Calculated properties

formula, space group, system, functional, remark, result
Sn2Pb2Se2TeS, P4/mmm, 3 + 3 superlattice, DFT (PBE), -, formation energy -0.42 eV per atom
YNi2, Fd-3m, -, PET-OMat-S (machine-learned potential), -, formation energy -0.43 eV per atom
InAlTi6C2, Pmma, 2:2 superlattice, DFT-LDA, -, density of states within about 0.4 eV of the Fermi level 0.677 states/eV per atom
PbSnCSi, Pmm2, 1:1 superlattice, DFT-LDA, -, volume 21.7 Å³ per atom
FeRuNbSc, P4mm, -, DFT (PBE), -, net magnetic moment 0.04 μB per atom
TaMoSe2S2, P3m1, 4:4 superlattice, PBE+D3(BJ), -, formation energy -0.90 eV per atom
tungsten ditelluride (WTe2), -, "ultrathin sheet, bilayer, 180° twist, Te above a hollow site", HSE06 hybrid DFT, "doubtful: the step to a band edge, which was taken from another method's bands, may not hold here", computed smallest direct gap 1.603 eV
ordered Cd0.5Hg0.5As2, P222_1, 2:2 superlattice, LAK, doubtful: it includes the strain energy of another functional's geometry, formation energy 0.03 eV per atom
ZnCd3S2Te2, Pm, -, Stillinger-Weber (force field), -, volume 27.9 Å³ per atom
InAlB2N4, P3m1, 1:1 superlattice, MACE-MPA-0 (machine-learned potential), -, shear modulus (Hill average) 67.36 GPa; Young's modulus (Hill average) 181.3 GPa; elastic constant C11 273.1 GPa; elastic constant C12 191.2 GPa; elastic constant C13 100.6 GPa; elastic constant C33 445.0 GPa
cobalt ditelluride (CoTe2), -, ultrathin sheet, rev-vdW-DF2, -, work function 5.11 eV
ordered Ta1.5Nb1.5Sb, R32, 1:1 superlattice, PET-OMat-S (machine-learned potential), -, shear modulus (Hill average) 66.78 GPa; Young's modulus (Hill average) 176.6 GPa; highest zone-centre vibration of the computed cell 225.2 cm⁻¹